DFT results

With hybrid DFT (HSE06), we obtain for a C-for-N substitution (CN) in glassy Si36.36O45.45N18.18 (remark: this method failed its lab check in oxides; a learned potential made the glass; HSE06 spreads holes too much in silica; often metastable; the carrier often lies away from the defect) a standard deviation of the (+2/+1) charge transition level above the VBM across sites of 0.55 eV.
Calculations on C in an interstitial position (C_i) in glassy Ti33.33O66.67 with hybrid DFT (HSE06) (remark: this method failed its lab check; a learned potential made the glass) yield a standard deviation of the (+3/+2) charge transition level above the VBM across sites of 0.50 eV, a standard deviation of the (+4/+2) charge transition level above the VBM across sites of 0.20 eV and a standard deviation of the (+2/0) charge transition level above the VBM across sites of 0.09 eV.
Calculations on Ag in an interstitial position (Ag_i) in glassy Si42.86N57.14 with hybrid DFT (HSE06) (remark: this method failed its lab check in oxides; a learned potential made the glass; often metastable; the carrier often lies away from the defect) yield a standard deviation of the (+3/+2) charge transition level above the VBM across sites of 0.69 eV.
With hybrid DFT (HSE06), we obtain for a P atom occupying a Ga site in amorphous InGaZnO₄ (remark: this method failed its lab check; a learned potential made the glass; only 2 of 6 sites gave a value) a standard deviation of the (+1/0) charge transition level above the VBM across sites of 0.23 eV.
Calculations on a Cr-for-Al substitution (CrAl) in glassy Zr18.18Al18.18O63.64 with hybrid DFT (HSE06) (remark: this method failed its lab check; a learned potential made the glass; the carrier often lies away from the defect) yield a standard deviation of the (+3/+2) charge transition level above the VBM across sites of 0.33 eV and a standard deviation of the (+3/+1) charge transition level above the VBM across sites of 0.14 eV.